According to HSE06, an O vacancy near the interface of amorphous Al2O3 on bixbyite In2O3(001) (1.1 Å into the amorphous Al2O3 from interface 2, at a site bonded to 3 Al + 1 In) (remark: one site in one model; one charge is only metastable; a charge may be bound only by the small cell; this method missed its lab check) has a vertical level above valence band of bixbyite In2O3 (charge 0 to +1) of 2.26 eV, a lattice relaxation energy following the vertical 0 → +1 transition of 1.04 eV and a configuration-coordinate difference ΔQ between the +1 and 0 charge states of 5.2 amu^½ Å.